Computed values

compound & case & method & remark & result \\
\hline
α-cristobalite SiO$_2$(101) with a single-silanol density of 4.9 nm⁻² & band of the symmetric N-C stretch of CH3 bonded to N (3 modes per cell) at the reacting site after the step Zr-O-H* + Hf(NMe2)4 → Zr-O-Hf(NMe2)3* + HNMe2 (earlier: ZrCl4 binds at O-H and loses Cl as HCl, then H2O replaces the grafted group's Cl with OH, releasing HCl (three times)), 1.6 nm² cell & r2SCAN+rVV10 & not checked against measurements; the product may have lower forms & infrared intensity (per cell, field normal to the surface) 130 km/mol \\
(110) surface of GaAs with one OH group bonded to each outermost gallium and one hydrogen atom to each outermost arsenic & band of the bend of OH bonded to Ga (the higher in wavenumber of 2 such; one mode per cell) at the reacting site after the step O-H* + SiMe3(NMe2) → O-SiMe3* + HNMe2, 1.4 nm² cell & rev-vdW-DF2 & not checked against measurements; the product may have lower forms & infrared intensity (per cell, field normal to the surface) 0.3 km/mol \\
bare W(110) & band of the Mo-O stretch of O bonded to Mo and two W (mixed with the symmetric W-O stretch of O bonded to Mo and two W; one mode per cell) at the reacting site before the step MoO2Cl* → MoO2* + Cl* (earlier: MoO2Cl2 dissociates at its bond to Cl), 1.1 nm² cell & r2SCAN+rVV10 & not checked against measurements; other bonds also changed, which the equation doesn't show & infrared intensity (per cell, field normal to the surface) 0.0 km/mol \\
(0001) surface of β-Si$_3$N$_4$ bearing 6.0 NH$_2$ and 6.0 NH per square nanometer & band of the Hf-N stretch of N bonded to two C and Hf (mixed with the skeletal bend at N bonded to two C and Hf; one mode per cell) at the reacting site after the step N-Hf(NH2)(NMe2)2* + NH3 → N-Hf(NH2)2(NMe2)* + HNMe2 (earlier: Hf(NMe2)4 binds at N-H and loses NMe2 as HNMe2, then NH3 replaces the grafted group's NMe2 with NH2, releasing HNMe2), 1.5 nm² cell & r2SCAN+rVV10 & not checked against measurements; the product may have lower forms; less sure, as it couples to atoms that were held & infrared intensity (per cell, field normal to the surface) 0.3 km/mol \\
amorphous InGaZnO$_4$ surface model (OH coverage = 6.9 nm⁻²) & band of the bend of OH bonded to Ga (the higher in wavenumber of 2 such; one mode per cell) at the reacting site before the step O-H* + SiMe3(NMe2) → O-SiMe3* + HNMe2, 1.2 nm² cell & GGA-PBEsol & not checked against measurements; one small patch, and a learned potential made the glass & infrared intensity (per cell, field normal to the surface) 21 km/mol \\
Si(100)-(2×1):H,OH (one of each per dimer, OH at the same end of every dimer in a row) & band of the antisymmetric Hf-O stretch of O bonded to Hf and Si (mixed with the Si-O stretch of O bonded to Hf and Si; one mode per cell) at the reacting site after the step O-H* + O-HfCl3* → (O)2HfCl2* + HCl (earlier: HfCl4 binds at O-H and loses Cl as HCl), 1.2 nm² cell & r2SCAN+rVV10 & not checked against measurements; the product may have lower forms & infrared intensity (per cell, field normal to the surface) 0.1 km/mol \\
bare Mo(110) surface & band of the in-plane vibration of H bonded to three Mo (mixed with the up-and-down vibration of H bonded to three Mo; 2 modes per cell) at the reacting site after the step SiH4 → SiH3* + H*, 1.1 nm² cell & r2SCAN+rVV10 & not checked against measurements; the product may have lower forms & infrared intensity (per cell, field normal to the surface) 0.1 km/mol \\
hydroxylated (0001) surface of α-Al$_2$O$_3$ at a bridging OH coverage of 15.3 nm⁻² & band of the antisymmetric deformation of CH3 bonded to C (2 modes per cell) at the reacting site after the step O-SiMe3* + ZnEt2 → O-ZnEt* + SiMe3Et (earlier: SiMe3(NMe2) binds at O-H and loses NMe2 as HNMe2), 1.4 nm² cell & GGA-PBEsol & not checked against measurements; another conformer than in r2SCAN+rVV10; the product may have lower forms & infrared intensity (per cell, field normal to the surface) 1.6 km/mol \\
bare Ir(111) surface & band of the C-H stretch of CH3 bonded to N (the 3rd highest in wavenumber of 3 such; one mode per cell) at the reacting site before the step NMe2* + H* → HNMe2 (earlier: HNMe2 dissociates at a bond to H), 1.0 nm² cell & rev-vdW-DF2 & not checked against measurements & infrared intensity (per cell, field normal to the surface) 2.8 km/mol \\
2×1 reconstruction of clean Si$_{0.25}$Ge$_{0.75}$(001) & band of the bend of SiH bonded to two Ge and Si (2 modes per cell) at the reacting site after the step SiH2Cl2(g) → SiHCl2* + H* (at the two atoms of one dimer (bare Si and bare Si)), 2.5 nm² cell & GGA-PBEsol & not checked against measurements; the product may have lower forms & infrared intensity (per cell, field normal to the surface) 0.9 km/mol \\
bare MgO(100) & band of the umbrella of CH3 bonded to Si (2 modes per cell) at the reacting site after the step SiMe3(NMe2) → SiMe3* + NMe2*, 1.4 nm² cell & HSE06-D3(BJ) & not checked against measurements; the product may have lower forms & infrared intensity (per cell, field normal to the surface) 16 km/mol \\
bare Al(111) surface & band of the antisymmetric deformation of CH3 bonded to N (mixed with the umbrella of CH3 bonded to N; 15 modes per cell) at the reacting site after the step Hf(NMe2)4 → Hf(NMe2)3* + NMe2*, 1.1 nm² cell & rev-vdW-DF2 & not checked against measurements; the product may have lower forms & infrared intensity (per cell, field normal to the surface) 11 km/mol \\
bare Ru(0001) surface & band of the symmetric Ru-O stretch of O bonded to two Ru (one mode per cell) at the reacting site after the step RuO4 → RuO3* + O*, 1.0 nm² cell & rev-vdW-DF2 & not checked against measurements; the product may have lower forms & infrared intensity (per cell, field normal to the surface) 4.8 km/mol \\
hydroxyl-terminated monoclinic HfO$_2$($\bar{1}$11) with 2.3 terminal and 2.3 bridged OH per nm² & band of the skeletal bend at S bonded to C and three O (mixed with the bend of OH bonded to two Hf; the higher in wavenumber of 2 such; 4 modes per cell) at the reacting site after the step OH* + MeSO3H → O3SMe* + H2O, 1.3 nm² cell & GGA-PBEsol & not checked against measurements; the product may have lower forms; rough, from few k-points & infrared intensity (per cell, summed over both in-plane directions) 150 km/mol \\
AlN(10-10), with one OH on each top Al and one H on each top N & band of the bend of OH bonded to Al (mixed with the Al-O stretch of OH bonded to Al; the higher in wavenumber of 2 such; one mode per cell) at the reacting site after the step O-H* + MoO2Cl2 → O-MoO2Cl* + HCl, 0.9 nm² cell & GGA-PBEsol & not checked against measurements; the product may have lower forms; rough, from few k-points & infrared intensity (per cell, summed over both in-plane directions) 98 km/mol \\
clean Ge(001)-2×1 & band of the wag of AsH2 bonded to Ge (one mode per cell) at the reacting site after the step AsH3(g) → AsH2* + H* (at the two atoms of one dimer (bare Ge and bare Ge)), 2.6 nm² cell & GGA-PBEsol & not checked against measurements; the product may have lower forms & infrared intensity (per cell, field normal to the surface) 3.0 km/mol \\
GaN(0001) with 0.75 ML OH and 0.25 ML H$_2$O on the top-layer Ga atoms & band of the Ga-O stretch of OH bonded to Ga (mixed with the torsion of OH bonded to Ga; 10 modes per cell), 1.0 nm² cell & r2SCAN+rVV10 & not checked against measurements; the slab has an unscreened polarization field & infrared intensity (per cell, field normal to the surface) 110 km/mol \\
4H-SiC(0001) slab with one OH adsorbed on every first-layer Si atom & band of the bend of OH bonded to Si (the 2nd highest in wavenumber of 4 such; one mode per cell) at the reacting site after the step O-H* + Hf(NMe2)4 → O-Hf(NMe2)3* + HNMe2, 1.0 nm² cell & rev-vdW-DF2 & not checked against measurements; an idealized termination; the product may have lower forms & infrared intensity (per cell, field normal to the surface) 33 km/mol \\